- Rh6Sm2BC in Fm-3m: mBEEF (remark: doubtful: the cell isn't fully relaxed) DOS within ~0.4 eV of EF 1.192 states/eV per atom, spin polarisation of the electronic states near the Fermi level 72.47 %, maximum spin magnetic moment on a single atom 5.302 Bohr magnetons
- Ru3HgSiGe in I4/mmm: LDA DOS within ~0.4 eV of EF 0.646 states/eV per atom